Simulation summary

tetragonal MgSc5Ir4(101) (P4/mmm, tetragonal), thickness t = 12.3 Å by DFT-HSE06 -> work function 3.56 eV
molybdenum(III) oxide (Mo2O3), slab model of the (10-11) surface, ca. 10 Å thick, outermost oxygen exchanged for sulfur by DFT-PBEsol -> work function 5.51 eV
cubic ordered LaIn0.5Ga0.5(110) (Fm-3m, cubic), thickness t = 8.1 Å by v2-sregTM -> work function 3.43 eV
orthorhombic AuCu2Zn(110) (Pmmm, orthorhombic), thickness t = 13.1 Å by DFT-HSE06 -> work function 4.81 eV
Pd3CuGa2 (Ibam), (010) surface, 6.6 Å film by HSE12s -> work function 4.74 eV
cubic MgZrPdAg(110) (F-43m, cubic), thickness t = 13.9 Å by r2SCAN+SOC -> work function 3.83 eV
Ta5W4Ru, slab model of the (110) surface, ca. 9 Å thick, outermost ruthenium exchanged for cobalt by DFT-HSE06 -> work function 4.85 eV
rhombohedral ordered TiW0.5Mo0.5C2(11-20) (R3m, rhombohedral), thickness t = 6.1 Å by DFT (LDA) -> work function 4.25 eV